orthorhombic GeZnO₂ [Pmc2₁, no. 26] was studied in WC (remark: doubtful), where its electron band mass equals 0.74 m0.